First-principles data

| formula | symmetry | system | theory | remark | result |
|---|---|---|---|---|---|
| In0.375Ga0.625Se | R3m | random alloy | HSE06 | - | band gap to the lowest conduction band at (0.5, 0, 0.5) on the Brillouin zone boundary 1.87 eV; band gap to the lowest conduction band at (0, 0.5, 1) on the Brillouin zone boundary 1.91 eV |
| GaInSb (Ga fraction 0.889) | F$\bar{4}$3m | disordered solid solution | HSE06 | - | energy separation between the VBM and the lowest conduction band at the L point 1.02 eV |
| In$_{0.75}$Sc$_{0.25}$TaO$_4$ | P2/c | disordered solid solution | HSE06 | - | energy of the lowest conduction band near the k-point (0.12, 0, −0.36) above the valence-band top 5.60 eV; band gap to the lowest conduction band at (0, 0.5, 0) on the Brillouin zone boundary 5.60 eV; energy of the lowest conduction band near the k-point (0.27, 0.5, −0.36) above the valence-band top 5.71 eV; E$_g$ to the CB edge at Γ 5.76 eV; energy of the lowest conduction band near the k-point (0.05, 0.5, −0.34) above the valence-band top 5.79 eV; energy of the lowest conduction band near the k-point (0.36, 0, 0.39) above the valence-band top 5.81 eV |
| Sr$_2$Mg$_{0.5}$Ca$_{0.5}$WO$_6$ | I4/m | disordered solid solution | HSE06 | The cell didn't keep the structure that is given, since the atoms of one kind of site moved 0.32 Å together, so its values are those of a distorted form | band gap to the lowest conduction band at (0, 0, 1) on the Brillouin zone boundary 4.61 eV; energy of the lowest conduction band near the k-point (0.32, 0.34, 0) above the valence-band top 4.63 eV; energy of the lowest conduction band near the k-point (0.17, 0.17, 0) above the valence-band top 4.74 eV; E$_g$ to the CB edge at Γ 4.77 eV |
| Bi$_2$S$_{1.875}$Se$_{1.125}$ | Pnma | disordered solid solution | HSE06 | - | energy of the lowest conduction band near the k-point (0, 0.14, 0) above the valence-band top 1.93 eV; energy of the lowest conduction band near the k-point (0, 0.26, 0) above the valence-band top 1.93 eV; energy of the lowest conduction band near the k-point (0.31, 0.31, 0) above the valence-band top 1.95 eV |
| Ba0.65Ca0.35WO4 | C2/c | random alloy | HSE06 | - | band gap to the lowest conduction band at (0, 0, 1) on the Brillouin zone boundary 6.16 eV; energy of the lowest conduction band near the k-point (0.4, 0.37, 1) above the valence-band top 6.23 eV; energy of the lowest conduction band near the k-point (0.3, 0.06, 1) above the valence-band top 6.33 eV |
| Mg$_{0.5}$Zn$_{0.5}$WO$_4$ | P2/c | disordered solid solution | HSE06 | - | energy of the lowest conduction band near the k-point (0.26, 0.36, −0.25) above the valence-band top 4.86 eV; E$_g$ to the CB edge at Γ 4.97 eV; energy of the lowest conduction band near the k-point (0.4, 0.29, 0.11) above the valence-band top 4.99 eV |
| Sc0.5Y0.5VO4 | I41/amd | random alloy | HSE06 | - | energy of the lowest conduction band near the k-point (0, 0, 0.19) above the valence-band top 4.45 eV |